Simulation summary

| Compound | System | Method | Remark | Result |
|---|---|---|---|---|
| SiHF3(a) → SiF3(a) + H(a) on the Rh(211) facet | - | harmonic transition-state theory on optB88-vdW//rev-vdW-DF2 | the same calculation in rev-vdW-DF2 missed its lab check on barriers; the path may rise further; it probably has a faster way to split; only an estimate, as no saddle converged | log10 of the forward rate constant in s⁻¹ (200 °C) 11.8; log10 of the forward rate constant in s⁻¹ (300 °C) 11.9; log10 of the forward rate constant in s⁻¹ (400 °C) 11.9; log10 of the backward rate constant in s⁻¹ (300 °C, per site at unit coverages) 0.2; log10 of the reaction probability per collision from the gas (300 °C) -0.9 |
| SiF4(a) → SiF3(a) + F(a) on the Ir(211) facet | - | harmonic transition-state theory on optB88-vdW//rev-vdW-DF2 | the same calculation in rev-vdW-DF2 missed its lab check on barriers | log10 of the forward rate constant in s⁻¹ (200 °C) 4.0; log10 of the forward rate constant in s⁻¹ (300 °C) 5.4; log10 of the forward rate constant in s⁻¹ (400 °C) 6.3; log10 of the backward rate constant in s⁻¹ (300 °C, per site at unit coverages) 4.4; log10 of the reaction probability per collision from the gas (300 °C) -6.8 |
| reaction CCHC* → CHC* + C* on Ru(0001) precovered with 3.9 CO per nm² | 1.02 nm² of surface per periodic cell | harmonic transition-state theory on r2SCAN+rVV10//rev-vdW-DF2 | the same calculation in rev-vdW-DF2 missed its lab check on clean surfaces' barriers | log10 of the forward rate constant in s⁻¹ (200 °C) 3.5; log10 of the forward rate constant in s⁻¹ (300 °C) 5.2; log10 of the forward rate constant in s⁻¹ (400 °C) 6.5; log10 of the backward rate constant in s⁻¹ (300 °C, per site at unit coverages) 1.9 |
| CH3CHC(O)CHCHCCH(a) → CH2CHC(O)CHCHCCH(a) + H(a) on the Mo(110) facet | - | harmonic transition-state theory on optB88-vdW//rev-vdW-DF2 | the same calculation in rev-vdW-DF2 missed its lab check on barriers | log10 of the forward rate constant in s⁻¹ (200 °C) 9.1; log10 of the forward rate constant in s⁻¹ (300 °C) 9.7; log10 of the forward rate constant in s⁻¹ (400 °C) 10.1; log10 of the backward rate constant in s⁻¹ (300 °C, per site at unit coverages) 4.3 |